Simulation summary

compound, symmetry, method, result
Ti3Al2, #166, PET-OMat-S (machine-learned potential), c44 59.81 GPa; Poisson's ratio from the Hill-averaged bulk and shear moduli 0.325; v_L (polycrystal) 6.552 km/s; polycrystalline shear wave velocity 3.333 km/s; elastic Debye temperature θ_D 436.3 K
ordered Cd0.5Zn0.5S0.75Te0.25, #160, DFT-PBEsol, c44 12.92 GPa; Poisson's ratio from the Hill-averaged bulk and shear moduli 0.359; v_L (polycrystal) 4.058 km/s; polycrystalline shear wave velocity 1.903 km/s; elastic Debye temperature θ_D 221.5 K
GePbCSn, #115, MACE-MPA-0 (machine-learned potential), c44 26.00 GPa; Poisson's ratio from the Hill-averaged bulk and shear moduli 0.343; v_L (polycrystal) 3.410 km/s; polycrystalline shear wave velocity 1.667 km/s; elastic Debye temperature θ_D 195.3 K
HfTaNbRu3, #99, MACE-MPA-0 (machine-learned potential), c44 34.21 GPa; Poisson's ratio from the Hill-averaged bulk and shear moduli 0.386; v_L (polycrystal) 4.322 km/s; polycrystalline shear wave velocity 1.861 km/s; elastic Debye temperature θ_D 246.3 K
ordered HgBeS0.5Se1.5, #156, DFT-PBEsol, c44 11.25 GPa; Poisson's ratio from the Hill-averaged bulk and shear moduli 0.361; v_L (polycrystal) 3.626 km/s; polycrystalline shear wave velocity 1.690 km/s; elastic Debye temperature θ_D 203.4 K
ordered In0.5Ga0.5S0.5Te0.5, #164, PET-MAD-S 1.6+D3(BJ) (machine-learned potential), c44 11.71 GPa; Poisson's ratio from the Hill-averaged bulk and shear moduli 0.256
ordered AlAs0.5P0.25Sb0.25, #82, PET-OMAD-S+D3(BJ) (machine-learned potential), c44 47.14 GPa; Poisson's ratio from the Hill-averaged bulk and shear moduli 0.286; Vickers hardness (empirical model) 5.359 GPa; v_L (polycrystal) 5.645 km/s; polycrystalline shear wave velocity 3.092 km/s; elastic Debye temperature θ_D 361.2 K
Zr2Cu3Si, #166, PET-OMat-S (machine-learned potential), c44 59.60 GPa; Poisson's ratio from the Hill-averaged bulk and shear moduli 0.283; v_L (polycrystal) 5.364 km/s; polycrystalline shear wave velocity 2.949 km/s; elastic Debye temperature θ_D 395.5 K
PbSi5C6, #115, PET-OMat-S (machine-learned potential), c44 163.9 GPa; Poisson's ratio from the Hill-averaged bulk and shear moduli 0.183; v_L (polycrystal) 8.656 km/s; polycrystalline shear wave velocity 5.390 km/s; elastic Debye temperature θ_D 781.1 K
AgY2ScC, #123, PET-MAD-S 1.6 (machine-learned potential), c44 43.84 GPa; Poisson's ratio from the Hill-averaged bulk and shear moduli 0.244; v_L (polycrystal) 5.282 km/s; polycrystalline shear wave velocity 3.071 km/s; elastic Debye temperature θ_D 364.7 K
Na2ScO6Br, #148, MACE-MPA-0 (machine-learned potential), c44 48.36 GPa; Poisson's ratio from the Hill-averaged bulk and shear moduli 0.298; v_L (polycrystal) 6.706 km/s; polycrystalline shear wave velocity 3.597 km/s; elastic Debye temperature θ_D 528.2 K
VMnRu2, P4/mmm, MACE-MPA-0 (machine-learned potential), c44 117.3 GPa; Poisson's ratio from the Hill-averaged bulk and shear moduli 0.314; v_L (polycrystal) 6.075 km/s; polycrystalline shear wave velocity 3.163 km/s; elastic Debye temperature θ_D 441.7 K
Be2Zn5S4Se3, #160, PET-OMAD-S (machine-learned potential), c44 29.89 GPa; Poisson's ratio from the Hill-averaged bulk and shear moduli 0.296; v_L (polycrystal) 5.207 km/s; polycrystalline shear wave velocity 2.802 km/s; elastic Debye temperature θ_D 348.7 K
Mo2Nb3N5, #187, PET-OMat-S (machine-learned potential), c44 150.8 GPa; Poisson's ratio from the Hill-averaged bulk and shear moduli 0.270; v_L (polycrystal) 8.169 km/s; polycrystalline shear wave velocity 4.586 km/s; elastic Debye temperature θ_D 688.8 K
Na3BiS4, I-42m, PET-OMAD-S (machine-learned potential), c44 8.28 GPa; Poisson's ratio from the Hill-averaged bulk and shear moduli 0.387; v_L (polycrystal) 3.264 km/s; polycrystalline shear wave velocity 1.399 km/s; elastic Debye temperature θ_D 152.3 K
Zr5Cr, #123, PET-OMat-S (machine-learned potential), c44 11.86 GPa; Poisson's ratio from the Hill-averaged bulk and shear moduli 0.406; v_L (polycrystal) 4.107 km/s; polycrystalline shear wave velocity 1.637 km/s; elastic Debye temperature θ_D 199.4 K
FeNiCu2, I-4m2, EAM (force field), c44 90.99 GPa; Poisson's ratio from the Hill-averaged bulk and shear moduli 0.328; v_L (polycrystal) 4.837 km/s; polycrystalline shear wave velocity 2.449 km/s; elastic Debye temperature θ_D 360.3 K
Ra2ZnWO6, #225, HISS, c44 98.32 GPa; Poisson's ratio from the Hill-averaged bulk and shear moduli 0.344; v_L (polycrystal) 4.664 km/s; polycrystalline shear wave velocity 2.275 km/s; elastic Debye temperature θ_D 317.2 K
PbGe8Si3, P3m1, GFN1-xTB (tight binding), c44 20.33 GPa; Poisson's ratio from the Hill-averaged bulk and shear moduli 0.339; v_L (polycrystal) 4.456 km/s; polycrystalline shear wave velocity 2.200 km/s; elastic Debye temperature θ_D 251.3 K
Ba2In2O5, P4/mmm, SevenNet-l3i5 (machine-learned potential), c44 34.08 GPa; Poisson's ratio from the Hill-averaged bulk and shear moduli 0.373
ordered NbAs0.4P0.6, #187, PET-OMat-S (machine-learned potential), c44 167.1 GPa; Poisson's ratio from the Hill-averaged bulk and shear moduli 0.243; v_L (polycrystal) 6.755 km/s; polycrystalline shear wave velocity 3.933 km/s; elastic Debye temperature θ_D 507.1 K
HfAgCuIn, F-43m, DFT-PBEsol, c44 67.10 GPa; Drude plasma energy ħω_p averaged over directions 5.294 eV; mean ρ_0 × λ over crystal directions 13.05 10⁻¹⁶ Ω m²; Poisson's ratio from the Hill-averaged bulk and shear moduli 0.368; v_L (polycrystal) 4.011 km/s; polycrystalline shear wave velocity 1.830 km/s
Rb2AsCl5, #107, PET-MAD-S 1.6 (machine-learned potential), c44 9.10 GPa; Poisson's ratio from the Hill-averaged bulk and shear moduli 0.233; v_L (polycrystal) 3.091 km/s; polycrystalline shear wave velocity 1.824 km/s; elastic Debye temperature θ_D 191.2 K
In2Ga4P3Sb3, #156, PET-OMat-S (machine-learned potential), c44 24.55 GPa; Poisson's ratio from the Hill-averaged bulk and shear moduli 0.271; Vickers hardness (empirical model) 4.042 GPa; v_L (polycrystal) 4.165 km/s; polycrystalline shear wave velocity 2.335 km/s; elastic Debye temperature θ_D 257.1 K